DFT results

PBEsol gives Ga2AlP3 (P3m1) (-2% [0001] uniaxial strain) a strain averaged over the two transverse directions of 0.416 %. PBEsol gives HfZr2NbN4 (R3m) (-1.5% [0001] uniaxial strain) a strain averaged over the two transverse directions of 0.484 %. PBEsol predicts that KSrCO3F (P-6m2) (+1.5% [0001] uniaxial strain) has a strain averaged over the two transverse directions of -0.215 %. PBEsol gives chalcopyrite MgSiP2 (-0.8% [001] uniaxial strain) a strain averaged over the two transverse directions of 0.294 %.